| compound | symmetry | case | functional | formation energy of a neutral Pt vacancy including the random phase approximation correction [eV] |
|---|---|---|---|---|
| L12 Pt3Cu | Pm-3m | neutral Pt vacancy | r²SCAN with the RPA's correction | 1.68 |
| cubic LiPdPt₆ intermetallic | Fm3̄m | neutral missing Pt atom | r²SCAN with the RPA's correction | 1.49 |
| cubic LiPt₃ intermetallic | Pm3̄m | neutral missing Pt atom | r²SCAN with the RPA's correction | 1.85 |
| hexagonal KPt₅ intermetallic | P6/mmm | neutral missing Pt atom | r²SCAN with the RPA's correction | 1.03 |
| BaPt5 | P6/mmm | neutral Pt vacancy | r²SCAN with the RPA's correction | 1.17 |
| hexagonal CaPt₃Al₂ intermetallic | P6/mmm | neutral missing Pt atom | r²SCAN with the RPA's correction | 2.47 |
| L12 Pt3Pb | Pm-3m | neutral Pt vacancy | r²SCAN with the RPA's correction | 0.57 |
| cubic Pt₆InSn intermetallic | Fm3̄m | neutral missing Pt atom | r²SCAN with the RPA's correction | 1.31 |